Simulation summary

## a-In–Ga–Zn–O with cation ratio In:Ga:Zn = 1:2:1, Ga atom (bonded to 4 O; 3.16 Å from the defect) at an O vacancy (charge 0; the missing O was bonded to 1 In, 1 Ga and 1 Zn; nearest metals Ga at 1.7 Å, Zn at 1.7 Å, In at 2.9 Å, Ga at 3.1 Å and Ga at 3.2 Å)
HSE06 on r2SCAN geometries results
remark: such values missed their lab check; a learned potential made the glass; includes a lasting rearrangement of the glass
quadrupole coupling C_Q of ⁷¹Ga: -23.8 MHz

## fluorinated ZnO(10-10) surface of wurtzite, 11.9 F per nm², surface Zn atom (bonded to O and 2 F, and to 2 F of the adsorbate; 2.7 Å below the adsorbate-free surface's top heavy atom) beside reacted NF3 (split into NO (with O from the slab, with no bond to the surface) and 3 × F (on Zn)), adsorbate coverage of 0.75 per nm²
r2SCAN+rVV10 results
remark: the surface is metastable, as it has a lower form; other products may be lower
bond length Zn-O: 1.94 Å
shortest bond length Zn-F: 1.99 Å
longest bond length Zn-F: 2.09 Å
shortest bond length Zn-F (to the adsorbate): 1.90 Å
longest bond length Zn-F (to the adsorbate): 2.07 Å